## VTaCSi (P-3m1), neutral interstitial Ta (Ta_i), pure-element reservoirs, 32-atom supercell
r²SCAN+SOC results
formation energy E_f: 2.7 eV

## Cu4Zn8Sn (C2/m), neutral Cu-on-Zn antisite (10-fold site), 26-atom cell, from the pure elements
PBEsol results
formation energy E_f: 0.0 eV

## FeNi5P (P4/mmm)
PBEsol results
a-axis length: 3.547 Å
c: 6.142 Å
ρ_calc: 8.170 g cm⁻³
average nearest-neighbour interatomic distance: 2.292 Å
average distance between P and its 8 nearest neighbours: 2.213 Å

## AgInSe2 (R-3m), As substituting for Ag, 1 in 13
MS-B86bl results
calculated highest occupied to lowest unoccupied eigenvalue gap: 0.000 eV

## Cu4Zn4Al (I4/mmm), (100) surface plane, film 7.8 angstroms in thickness
PBEsol results
remark: doubtful
D(E) averaged from about 0.2 eV below to about 0.2 eV above EF: 0.435 states/eV per atom

## Y4Rh3Pd (P4/mmm), neutral Rh-site vacancy (V_Rh) (site 1 of 3), pure-element reservoirs, 32-atom supercell
optB88-vdW results
remark: doubtful: it includes the strain energy of another functional's geometry
formation energy E_f: 1.7 eV

## YZnGa (P63mc)
PBEsol results
D(E) averaged from about 0.4 eV below to about 0.4 eV above EF: 0.264 states/eV per atom

## Sc5Pt4Ga (P4/mmm), (110) surface plane, film 7.0 angstroms in thickness
vdW-DF-C09 results
work function Φ: 3.5 eV

## Ti2NbRu3 (P4/mmm), (101) surface plane, film 8.7 angstroms in thickness
optB88-vdW results
work function Φ: 4.0 eV

## Fe7Ga3 (C2/m), (110) surface plane, film 10.5 angstroms in thickness
r²SCAN+rVV10 results
magnetic moment: 1.8 μ_B/atom

## sodium fluorotitanate (P-31m)
PBEsol results
static εr: 6

## K2Sn3Te5 (C2/m)
PBEsol+D3(BJ) results
remark: doubtful: it includes the strain energy of another functional's geometry
formation energy per atom: -0.5 eV atom⁻¹

## Rh3Cu7 (C2/m), (110) surface, 3.5 Å film
WC results
work function Φ: 4.6 eV

## CaMg4Ag2 (P42/mnm), (001) surface, 9.1 Å film
r2SCAN results
calculated electronic band gap: 0.0 eV

## Rh2NiInB (P4/mmm), neutral In-site vacancy (V_In), supercell of 30 atoms
r²SCAN+rVV10 results
D(E) averaged from about 0.4 eV below to about 0.4 eV above EF: 0.668 states/eV per atom

## AgAl6 (I4/mmm), neutral Al-site vacancy (V_Al) (site 1 of 3), Ag-rich limit, 35-atom supercell
MS-PBEl results
formation energy E_f: 0.7 eV